Calculated properties

DFT (PBEsol) predicts that Ba2LaSbO6 (R-3) (shear strain of +2.25% between the [1-100] and [11-20] directions) has an effective mass of electrons of 0.59 mₑ.

MACE-MPA-0 (machine-learned potential) gives Sr2HfSnO6 (P4/mmm) (initialized in the P4/mmm phase) an average volume per atom of 14.0 Å3/atom.